Calculated properties

With transition-state theory on HSE06-D3(BJ)//r2SCAN+rVV10 with a ωB97M-V cluster correction, we obtain for the reaction Si-H* + BMe3 → Si-BMe2* + CH4 (ligand exchange on a hydrogen-ended surface) on 2×1-reconstructed Si(100) surface with each dimer atom capped by a single hydrogen atom (cell area 1.18 nm²) (remark: not checked against measurements) a log10 of the gas-surface reaction rate per available site (s⁻¹) at a reactant partial pressure of 1 Torr and 100 °C of -12.8, a log10 of the gas-surface reaction rate per available site (s⁻¹) at a reactant partial pressure of 1 Torr and 200 °C of -10.1, a log10 of the gas-surface reaction rate per available site (s⁻¹) at a reactant partial pressure of 1 Torr and 300 °C of -8.3, a log10 of the gas-surface reaction rate per available site (s⁻¹) at a reactant partial pressure of 1 Torr and 400 °C of -7.0, a lg(k/s⁻¹) for passage over the barrier from the adsorbed state at 100 °C of -6.0 and a lg(k/s⁻¹) for passage over the barrier from the adsorbed state at 200 °C of -2.5.
Calculations on the reaction PCl3(g) → PCl2* + Cl* (dissociative adsorption; PCl2 goes to the Ge adatom and Cl to the Ge rest atom) at an adatom and the nearest rest atom (bare Ge and bare Ge) on clean Ge(111)-(2×2) adatom reconstruction (1.66 nm² supercell) with transition-state theory on HSE06-D3(BJ)//r2SCAN+rVV10 (remark: r2SCAN+rVV10 missed its lab check on barriers; a barrierless path may exist) yield a log10 of the rate in s⁻¹ per unoccupied site for gas-phase reactant at 1 Torr crossing the barrier at 300 °C of -0.3, a log10 of the rate in s⁻¹ per unoccupied site for gas-phase reactant at 1 Torr crossing the barrier at 400 °C of 0.0, a log10 of the rate in s⁻¹ per unoccupied site for gas-phase reactant at 1 Torr crossing the barrier at 500 °C of 0.2, a common logarithm of the rate constant in s⁻¹ for the adsorbed reactant to cross the barrier at 300 °C of 4.0, a common logarithm of the rate constant in s⁻¹ for the adsorbed reactant to cross the barrier at 400 °C of 5.2 and a common logarithm of the rate constant in s⁻¹ for the adsorbed reactant to cross the barrier at 500 °C of 6.0.
With transition-state theory on RPBE//r2SCAN+rVV10, we obtain for the etch step (*O)SiF3 + SF4(g) → *OSF3 + SiF4(g) (SF4 breaking the last Si-O back bond; once the site has reacted with 1 HF) on α-quartz SiO2(0001) with 9.7 geminal silanols per nm² (1.44 nm² cell) (remark: r2SCAN+rVV10 missed its lab check on barriers; the saddle may be that of another motion) a log10 of the forward rate per vacant site (s⁻¹) from the gas at a reactant partial pressure of 1 Torr and 25 °C of -34.9, a log10 of the forward rate per vacant site (s⁻¹) from the gas at a reactant partial pressure of 1 Torr and 250 °C of -19.7 and a log10 of the forward rate per vacant site (s⁻¹) from the gas at a reactant partial pressure of 1 Torr and 600 °C of -11.4.
Calculations on the etch step (*Ge)(*Si)Ge(OH)2 + H2O(g) → (*Ge)Ge(OH)3 + *SiH (H2O breaking the Ge-Si back bond; once the site has reacted with 1 H2O) on (2×1)-reconstructed Si₀.₅Ge₀.₅(100) surface with each dimer atom terminated by one hydrogen atom (Ge centre, initial d(Ge–O) = 1.79, 1.80 Å, d(Ge–Si) = 2.40 Å, d(Ge–Ge) = 2.44 Å, breaking the bond initially 2.40 Å long, 1.22 nm² cell) with transition-state theory on HSE06-D3(BJ)//r2SCAN+rVV10 with a CCSD(T) cluster correction (remark: r2SCAN+rVV10 missed its lab check on barriers; one random arrangement of the alloy) yield a log10 of the forward rate per vacant site (s⁻¹) from the gas at a reactant partial pressure of 1 Torr and 25 °C of -23.6, a log10 of the forward rate per vacant site (s⁻¹) from the gas at a reactant partial pressure of 1 Torr and 250 °C of -12.6, a log10 of the forward rate per vacant site (s⁻¹) from the gas at a reactant partial pressure of 1 Torr and 600 °C of -6.7, a log10 of the rate constant in s⁻¹ for passage from the adsorbed state through the TS at 25 °C of -19.5, a log10 of the rate constant in s⁻¹ for passage from the adsorbed state through the TS at 250 °C of -5.9 and a log10 of the rate constant in s⁻¹ for passage from the adsorbed state through the TS at 600 °C of 1.3.
With transition-state theory on HSE06-D3(BJ)//r2SCAN+rVV10, we obtain for the etch step (*N)SiF3 + CHF3(g) → *N(CHF2) + SiF4(g) (CHF3 breaking the last Si-N back bond; once the site has reacted with 2 HF) on β-Si3N4(0001) with 6.0 NH2 and 6.0 NH per nm² (1.50 nm² cell) (remark: r2SCAN+rVV10 missed its lab check on barriers) a log10 of the forward rate per vacant site (s⁻¹) from the gas at a reactant partial pressure of 1 Torr and 25 °C of -55.9, a log10 of the forward rate per vacant site (s⁻¹) from the gas at a reactant partial pressure of 1 Torr and 250 °C of -31.6, a log10 of the forward rate per vacant site (s⁻¹) from the gas at a reactant partial pressure of 1 Torr and 600 °C of -18.5, a log10 of the rate constant in s⁻¹ for passage from the adsorbed state through the TS at 25 °C of -50.2, a log10 of the rate constant in s⁻¹ for passage from the adsorbed state through the TS at 250 °C of -24.0 and a log10 of the rate constant in s⁻¹ for passage from the adsorbed state through the TS at 600 °C of -10.0.